DFT results

GLLB-SC predicts that thallium bismuth diselenide [R-3m] has a theoretical smallest direct gap of 0.795 eV.
DFT (PBE) predicts that β-Ge3N4 [P63/m] (+1.5% biaxial strain in the (0001) plane, other dimensions held) has a theoretical smallest direct gap of 1.620 eV.
PBE0@PBE gives Zn<sub>3</sub>Cd<sub>4</sub>BeTe<sub>8</sub> [Pm] (+1% biaxial strain parallel to (100)) a theoretical smallest direct gap of 2.624 eV.
PBE0 predicts that BaAgTeF [P4/nmm] has a theoretical smallest direct gap of 3.223 eV.
r2SCAN meta-GGA gives HgCd<sub>4</sub>Se<sub>2</sub>Te<sub>3</sub> [Imm2] (-1% biaxial strain parallel to (100)) a theoretical smallest direct gap of 0.537 eV.
DFT (PBE) gives YBiIn2O6 [P-3m1] (+1.5% biaxial strain in the (0001) plane) a theoretical smallest direct gap of 2.306 eV.
GLLB-SC gives PbCd2ZnSe4 [P3m1] (at 4.5 GPa) a theoretical smallest direct gap of 2.146 eV.
PBE0 gives SnSiO<sub>4</sub> [F-43m] a theoretical smallest direct gap of 5.632 eV.